Computed values

amorphous La0.61Al0.39O0.614N0.59 | r²SCAN+rVV10 (remark: a learned potential made the glass) | mass density: 5.36 g/cm³
amorphous 28.1Ga2O3–56.1ZnO–15.8In2O3 (mol%) | r²SCAN+rVV10 (remark: a learned potential made the glass) | mass density: 5.68 g/cm³